DFT results

La2Ni4ZnAs3 [P-4m2, no. 115]; r2SCAN meta-GGA; real permittivity ε′ at 633 nm 2.4; ε″(633 nm) 12
K2CoF5 [Pmmm]; r2SCAN+U shifted to the HSE06 gap; RI (long-wavelength limit) 1.45; clamped-ion dielectric permittivity ε(∞) 2.11; RI at 589 nm 1.47; Δn(λ → ∞) 0.029; Δn(589 nm) 0.033; Abbe number V_d 35
Mg3ZnBi [P2_1/m, no. 11]; r2SCAN meta-GGA; plasma frequency 4.09 eV; Fermi velocity v_F (rms) 7.43 ×10⁵ m/s; figure of merit ρ_0λ 23.3 ×10⁻¹⁶ Ω m²; ħω_p,min 3.43 eV; ω_p,max 4.44 eV; electrical resistivity times electron mean free path (ρ·λ) for transport along the best axis 19.9 ×10⁻¹⁶ Ω m²
FeCo2 [Cmcm]; r2SCAN meta-GGA; perceptual lightness L* 77; CIELAB red-green coordinate a* 1; CIELAB yellow-blue coordinate b* -1; C* value in CIELAB color space 1
C26H24N2O10S2Zn [P-1, no. 2]; r2SCAN+rVV10; average net Bader charge per N atom -1.32 e; average net Bader charge per H atom 0.15 e; average net Bader charge per Zn atom 1.39 e; average net Bader charge per C atom 0.31 e; average net Bader charge per O atom -1.27 e; average net Bader charge per S atom 1.24 e
Ba2IrBiN [P4/mmm, no. 123]; r2SCAN+rVV10; atomic volume 27.8 Å³ per atom
TaNi6In [P4/mmm, no. 123]; r2SCAN meta-GGA (remark: metallic, and in good metals electrons carry most of the heat); carrier thermal conductivity at room temperature according to the Wiedemann–Franz law 54 W/m-K; K/G 2.04; longitudinal wave velocity 5.54 km s⁻¹; transverse acoustic velocity 3.02 km s⁻¹; Debye sound velocity v_D 3.37 km s⁻¹; Debye temperature T_D 435 K; lower limit of lattice thermal conductivity 1.2 W/m-K
ZrTaAu [P4/nmm, no. 129]; r2SCAN meta-GGA; bulk modulus B_0 157 GPa
Ti3VIr2 [Pmmm, no. 47], Mössbauer hyperfine parameters of 193Ir; r2SCAN meta-GGA; Ir Mössbauer shift δ (w.r.t. Ir metal) 1.45 mm/s
Na2TlReCl8 [P2/m, no. 10]; r2SCAN+rVV10 shifted to the HSE06 gap; refractive index n along [010] at λ = 589 nm 1.70; refractive index at 589 nm at 42° to the c axis 0.31; real part of the refractive index at 589 nm with the electric field 40° off the a axis 1.98
Ba3YPtRuO9 [C2/m, no. 12]; r2SCAN meta-GGA; b-axis hole mass m_h,b 6.4 mₑ; m_h at 3° to [100] 8.3 mₑ; hole effective mass at 3° from the c* axis 18 mₑ
Sr6PdAu5 [Cmmm, no. 65]; r2SCAN meta-GGA; absorptive part of the interband relative permittivity at 0.5 eV 9.7; absorptive part of the interband relative permittivity at 0.75 eV 4.4; absorptive part of the interband relative permittivity at 1 eV 3.8; absorptive part of the interband relative permittivity at 1.25 eV 3.6; absorptive part of the interband relative permittivity at 1.5 eV 4.4; absorptive part of the interband relative permittivity at 2 eV 8.9